{"formula": "Li2BeSiO4", "sg": "#20", "case": "biaxially strained by -0.5% in the (001) plane", "xc": "GGA-PBEsol", "hole mass (harmonic mean over directions) [m_e]": 2.132, "energy relative to the unstrained cell [meV/atom]": 0.325, "mean in-plane stress, positive in tension [GPa]": -0.814}
{"formula": "Ti2RuNiSi2", "sg": "#11", "xc": "WC", "remark": "doubtful: it includes the strain energy of another functional's geometry", "formation energy [eV/atom]": -0.8}
{"formula": "TiWAl4", "sg": "#38", "case": "+2% axial strain in the [001] direction", "xc": "GGA-PBEsol", "volume [Å³/atom]": 15}
{"formula": "Sr4Al2TaNbO12", "sg": "#139", "xc": "MACE-MPA-0 (machine-learned potential)", "lowest optical phonon at the zone centre (negative if imaginary) [cm⁻¹]": -163.6}